Q: What does r²SCAN give for 7.6×10²⁰ cm⁻³ Be-doped SiC (polytype 3C, F-43m, Si-site dopant fraction 1.56%) (periodic array of neutral dopants, at the undoped r2SCAN lattice, site symmetry 3m, no spin-orbit coupling) (remark: not checked against measurements; another form is close in energy, and other methods may prefer it)?
A: The spectral weight of the unfolded band at the Fermi surface is 74 %, the relative Be weight in the band's Fermi-surface states is 4.0 % and the projected weight of the undoped band on the atom to be replaced, at the Fermi surface is 0.4 %.

Task: estimate the r²SCAN result for GaAs (F-43m) at a substitutional Ca doping level of 6.9×10²⁰ cm⁻³ (Ga-site dopant fraction x = 3.12%) (periodic array of neutral dopants, at the undoped r2SCAN lattice, no spin-orbit coupling) (remark: not checked against measurements).
Answer: spectral weight of the unfolded band at the Fermi surface 68 %, relative Ca weight in the band's Fermi-surface states 4.1 % and projected weight of the undoped band on the atom to be replaced, at the Fermi surface 0.9 %

Task: estimate the TASK on r2SCAN+rVV10 geometries result for 2H-MoS2 (P63/mmc) substitutionally doped with nitrogen to 7.7×10²⁰ cm⁻³ (2.08% of the sulfur sites) (bulk layered crystal, periodic array of neutral dopants, at the undoped r2SCAN+rVV10 lattice, no spin-orbit coupling) (remark: not checked against measurements).
Answer: spectral weight of the unfolded band at the Fermi surface 55 %, relative N weight in the band's Fermi-surface states 10 % and projected weight of the undoped band on the atom to be replaced, at the Fermi surface 0.7 %

Task: estimate the r²SCAN result for GaP (F-43m) with Ge on 6.25% of the P sites (1.5×10²¹ cm⁻³) (periodic array of neutral dopants, at the undoped r2SCAN lattice, no spin-orbit coupling) (remark: not checked against measurements).
Answer: spectral weight of the unfolded band at the Fermi surface 64 %, relative Ge weight in the band's Fermi-surface states 15 % and projected weight of the undoped band on the atom to be replaced, at the Fermi surface 4.5 %

Task: estimate the LAK on r2SCAN geometries result for MgZnO2 (Pmc21) with Sb on 6.25% of the Mg sites (1.3×10²¹ cm⁻³) (ordered alloy, periodic array of neutral dopants, at the undoped r2SCAN lattice, site symmetry m, no spin-orbit coupling) (remark: not checked against measurements; another form is close in energy, and other methods may prefer it).
Answer: spectral weight of the unfolded band at the Fermi surface 66 %, relative Sb weight in the band's Fermi-surface states 15 % and projected weight of the undoped band on the atom to be replaced, at the Fermi surface 0.6 %

Task: estimate the LAK on r2SCAN geometries result for SiGe (F-43m) with Zn on 6.25% of the Si sites (1.5×10²¹ cm⁻³) (ordered alloy, periodic array of neutral dopants, at the undoped r2SCAN lattice, no spin-orbit coupling) (remark: not checked against measurements; the band is ill-defined at some k-points).
Answer: spectral weight of the unfolded band at the Fermi surface 53 %, relative Zn weight in the band's Fermi-surface states 8.0 % and projected weight of the undoped band on the atom to be replaced, at the Fermi surface 2.6 %

Q: What does r²SCAN give for P-4m2 InAlP2 doped with 1.4×10²¹ cm⁻³ Cd (12.5% of the Al sites) (ordered alloy, periodic array of neutral dopants, at the undoped r2SCAN lattice, no spin-orbit coupling) (remark: not checked against measurements; the band is ill-defined at some k-points)?
A: The spectral weight of the unfolded band at the Fermi surface is 67 %, the relative Cd weight in the band's Fermi-surface states is 5.7 % and the projected weight of the undoped band on the atom to be replaced, at the Fermi surface is 0.7 %.

Q: What does TASK on r2SCAN geometries give for heavily zinc-doped germanium (Fd-3m, 3.12% of sites substituted, 1.4×10²¹ cm⁻³) (periodic array of neutral dopants, at the undoped r2SCAN lattice, no spin-orbit coupling, conduction band edge taken at L) (remark: not checked against measurements)?
A: The spectral weight of the unfolded band at the Fermi surface is 63 %, the relative Zn weight in the band's Fermi-surface states is 4.9 % and the projected weight of the undoped band on the atom to be replaced, at the Fermi surface is 3.1 %.